First-principles data

At the r2SCAN level, the (11-23) surface of Zr₃N₂ (R-3c, #167) shows a work function of 3.61 eV.

At the r2SCAN level, the (102) surface of CaSnBi2 (I-42d) shows a work function of 4.30 eV.

According to r2SCAN, the (1 0 0) surface of MgPd₂Ag (I4/mmm, #139) has a work function of 4.37 eV.

At the r2SCAN level, the (0 0 1) surface of BaCu₄Al₄ (I4/mmm, #139) shows a work function of 2.08 eV.

According to PBEsol, the (11-21) surface of ordered PdSb₀.₂₅As₀.₇₅ (P-6m2, #187) has a work function of 4.76 eV.

At the PBEsol level, the (1 0 1) surface of ScGeO (P4/nmm, #129) shows a work function of 4.25 eV.

At the r2SCAN level, the (0 1 1) surface of LiPtRhO₄ (Imma, #74) shows a work function of 4.10 eV.

According to PBEsol, the (3 3 1) surface of LiPtAl₂ (Fm-3m, #225) has a work function of 3.77 eV.

At the r2SCAN level, the (20-21) surface of BaRu₃Ge₂ (P6/mmm, #191) shows a work function of 3.43 eV.

According to r2SCAN, the (2 2 1) surface of TaNb₆Al (Pm-3, #200) has a work function of 3.78 eV.

At the r2SCAN level, the (02-21) surface of Ni₂Ga₂Al (P-3m1, #164) (without spin polarization) shows a work function of 4.32 eV.

At the r2SCAN level, the (3 1 0) surface of Ca₄Ti₅N₉ (C2/m, #12) shows a work function of 2.18 eV.

At the r2SCAN level, the (1 1 1) surface of D03 Ta₃W shows a work function of 3.90 eV.

According to r2SCAN, the (10-14) surface of WB₂ (R-3m, #166) has a work function of 4.93 eV.

According to r2SCAN+rVV10, the (0 1 0) surface of Hg₂PoSe (Cmmm, #65) has a work function of 4.83 eV.

At the PBEsol level, the (10-12) surface of V₄N₅ (P6₃/mmc, #194) shows a work function of 5.32 eV.

According to r2SCAN, the (1 0 5) surface of KCu₂Te₂ (I4/mmm, #139) has a work function of 3.98 eV.

At the r2SCAN level, the (0 0 1) surface of SrZrSb (P4/nmm, #129) shows a work function of 2.13 eV.

According to r2SCAN+rVV10, the (1 1 0) surface of La₂RuN₃ (Immm, #71) has a work function of 3.41 eV.

According to r2SCAN, the (10-13) surface of CaPd₅ (P6/mmm, #191) has a work function of 4.39 eV.

At the PBEsol level, the (102) surface of HfNb2Sn (P42/mmc) shows a work function of 4.14 eV.

At the r2SCAN+rVV10 level, the (10-12) surface of Sb₂Te (P-3m1, #164) shows a work function of 4.53 eV.

According to r2SCAN, the (211) surface of Ta2WRu (Fm-3m) has a work function of 4.03 eV.

At the r2SCAN level, the (1 1 1) surface of MoTcB₄ (Pmmn, #59) shows a work function of 4.76 eV.

According to PBEsol, the (2 2 1) surface of W₂MoTc (Fm-3m, #225) has a work function of 4.30 eV.

According to r2SCAN, the (0001) surface of ScAsS (P-3m1, #164) has a work function of 5.38 eV.

At the r2SCAN level, the (1 0 1) surface of Sc₁₂Ti₅N₁₈ (P-1, #2) shows a work function of 2.82 eV.

At the PBEsol level, the (0 0 1) surface of CaTi₂NbIn₂ (P4/mmm, #123) shows a work function of 2.74 eV.

At the r2SCAN level, the (1 0 -1) surface of Ta₆O (C2/c, #15) shows a work function of 3.60 eV.

According to r2SCAN+rVV10, the (10-17) surface of In₃Te (R-3m, #166) has a work function of 4.04 eV.

According to r2SCAN, the (001) surface of SrAuAl4 (Cmcm) has a work function of 3.99 eV.

According to r2SCAN, the (114) surface of Nb19Ge5 (P2/m) has a work function of 3.81 eV.